DFT results

The reaction RuO4 → RuO3* + O* at a full inhibitor layer of N,N-dimethylaniline (bound by PhNMe2 → C8H10N* + ½ H2; 1.9 per nm²) on bare ruthenium(0001) (in-plane cell area 1.57 nm²) was studied in r2SCAN+rVV10 (remark: not checked against measurements; from a constrained structure, not a true saddle; other bonds change too; the inhibitors move aside, over an unknown barrier), where its energy of the transition state with respect to the separated reactants equals -2.65 eV, its energy barrier with respect to the adsorbed state equals 0.02 eV and its change in transition-state energy due to the inhibitor (inhibited − uninhibited, most favorable site on each) equals 2.61 eV.
Within DFT (r2SCAN), a Zn atom (bonded to 4 O; 3.57 Å from the defect) at interstitial H (charge -1; as a hydroxyl; nearest metals Zn at 2.4 Å, Zn at 2.5 Å, In at 2.7 Å, Zn at 2.8 Å and Zn at 3.3 Å) in amorphous In-Ga-Zn oxide (In:Ga:Zn = 1:1:2) (remark: such values missed their lab check; a learned potential made the glass; metals trap two of the electrons, and in HSE06 such forms are almost never as stable as charge +1; includes a lasting rearrangement of the glass) is found to have a C_Q(⁶⁷Zn) of 17.8 MHz and an electric field gradient asymmetry parameter of 0.60.
Within HISS, interstitial H in hexagonal La2O3 [P-3m1] (net spin 0 μB at charge +1 and 1 μB at charge 0) (remark: one charge is never the lowest (negative U); the host also self-traps holes; such values missed their lab check) is found to have a PL FWHM (0 K, hole capture, initial charge 0) of 0.49 eV.
nonpolar Pbcn HfO₂ with cation-site fractions of 6.25% Mo and 3.12% compensating vacancies (fully relaxed, single Hf₂₉Mo₂O₆₄ SQS) was studied in DFT (r2SCAN) (remark: not checked against measurements), where its minimum pseudocubic lattice parameter equals 4.905 angstrom, its pseudocubic lattice parameter b_pc, with a_pc ≤ b_pc ≤ c_pc equals 5.196 angstrom and its maximum pseudocubic lattice parameter equals 5.722 angstrom.